First-principles data

compound & system & method & remark & core-level Ga 2p binding-energy shift (relative to its element's mean in the defect-free film) [eV] \\
\hline
InGaZnO$_{4}$ (amorphous, low density, 4.75 g/cm³) & Ga atom (with a share of the trapped electrons; neighbours O at 1.84, 1.89 and 1.92 Å; nearest metal In at 2.62 Å; 3.68 Å from the defect) at interstitial H (charge -1; as a hydroxyl; nearest metals Ga at 2.4 Å, Zn at 2.5 Å, In at 2.5 Å, Zn at 3.0 Å and In at 3.0 Å) & LAK ΔSCF on r2SCAN geometries & not checked against measurements; a learned potential made the glass; it may ionize in a larger cell; metals trap two of the electrons, and in HSE06 such forms are almost never as stable as charge +1; without the cell's charged background, about 0.2 eV higher per unit of positive charge & -0.99 \\
amorphous Ga$_{2}$O$_{3}$ & Ga atom (with a share of the trapped electrons; neighbours O at 1.95, 1.95, 2.04 and 2.05 Å; nearest metal Ga at 2.42 Å; 2.61 Å from the defect) at interstitial H (charge -1; as a hydroxyl; nearest metals Ga at 2.6 Å, Ga at 2.6 Å, Ga at 2.8 Å, Ga at 2.9 Å and Ga at 3.1 Å) & r2SCAN ΔSCF & not checked against measurements; a learned potential made the glass; metals trap two of the electrons, and in HSE06 such forms are almost never as stable as charge +1; includes a lasting rearrangement of the glass; without the cell's charged background, about 0.2 eV higher per unit of positive charge & -0.72 \\